Computed values

Nb6WMo5 in Immm by r²SCAN → enthalpy of formation -0.12 eV atom⁻¹
MgScNi, (001)-oriented film, about 8 Å thick (on the ordered crystal's own axes), with Cd for the outermost Mg by HSE06 → computed band gap 0.00 eV
MgCd6Se3Te4 in R3m, substitutional indium on the cadmium site (In_Cd) (site 5 of 6), 1 in 18 by r²SCAN (remark: doubtful: the moment doesn't fit the electron count, so bands are partly filled on this k-mesh) → cell spin magnetic moment 0.556 μB, maximum local spin moment 0.128 μB
KSrBi in P6_3/mmc by GAM (remark: doubtful: it includes the strain energy of another functional's geometry) → enthalpy of formation -0.34 eV atom⁻¹
BaPtAuBi2 in P2_1/m, (010) surface, 9.8 Å film by r²SCAN+SOC → DOS near EF (about ±0.2 eV) 0.427 states/eV per atom
Ga3B2NP4 in R3m, (11-20) surface, 5.2 Å film by r²SCAN+SOC → CBM depth below vacuum 5.33 eV
PdSn2 in Fm-3m by r²SCAN+rVV10 (remark: doubtful) → DOS near EF (about ±0.4 eV) 0.330 states/eV per atom
MnCo2Al in P4/mmm by r²SCAN → DOS near EF (about ±0.4 eV) 0.642 states/eV per atom, spin polarization P close to the Fermi level 24.51 %, maximum local spin moment 3.033 μB
ZrSbSe in Immm, (100) surface, 9.4 Å film by HSE06 (remark: doubtful: it includes the strain energy of another functional's geometry) → surface energy σ 1.08 J/m2
Bi2Ti2O7 in C2/m, (110) surface, 5.6 Å film by r²SCAN+D3(BJ) → CBM depth below vacuum 4.08 eV
KNaTa2O6 in P4/mmm by SevenNet-0 (machine-learned potential) → bulk modulus B0 189 GPa
L12 TiIr3 by PBEsol+DMFT → long-time d-shell moment in the paramagnet (maximum over sites) 0.031 μB, maximum instantaneous local moment of a d shell 1.565 μB
W2SiGe3 in Amm2 by GGA-PBEsol (remark: doubtful: the cell and its end members may not have kept one structure) → E_mix (ref. WSi2 and WGe2, both Cmcm) 24.28 meV/atom
TiCu3S4 in I-42m, neutral copper vacancy (V_Cu) (site 1 of 2), 32-atom cell by OFR2 → DOS near EF (about ±0.4 eV) 0.744 states/eV per atom
CdBeHg2Te4 in I-42m by HSE06 → computed band gap 1.14 eV
Fe2CoNi3 in Cmmm, (010) surface, 10.4 Å film by r²SCAN → nearest-neighbor distance averaged over all atoms 2.440 Å, slab thickness between the outermost nuclei 8.700 Å, shortest interatomic distance d_min 2.421 Å